Simulation summary

Task: estimate the PBEsol on HSE06 geometries result for the carbon–vacancy complex (C<sub>N</sub>–Vac<sub>N</sub>) in beta-Si<sub>3</sub>N<sub>4</sub> (charge -1, spin 1/2, on the N site with 3 Si at a mean 1.73 Å and the N site with 3 Si at a mean 1.74 Å, about Cs symmetry, nucleus: N with 3 Si at 1.73 to 1.74 Å, 4.16 Å from the atom with the most spin, mean of 2 alike).
Answer: isotropic ¹⁴N hyperfine coupling a 2.64 MHz, axial ¹⁴N hyperfine coupling b (A∥ = a + 2b) 0.21 MHz, quadrupole coupling eQVzz/h of ¹⁴N -2.19 MHz and net spin on the atom (in its Voronoi cell) 0.005 electrons

Q: What does r2SCAN on HSE06 geometries give for the iron–vacancy complex (Fe<sub>Ga</sub>–Vac<sub>N</sub>) in wurtzite GaN (charge 0, spin 2, about Cs symmetry, nucleus: N with 3 Ga at 1.92 to 1.95 Å and 1 Fe at 1.99 Å, 1.99 Å from the atom with the most spin) (remark: in a test radical the isotropic part was over 25% off the all-electron value)?
A: The isotropic ¹⁴N hyperfine coupling a is 4.63 MHz and the axial ¹⁴N hyperfine coupling b (A∥ = a + 2b) is 0.64 MHz.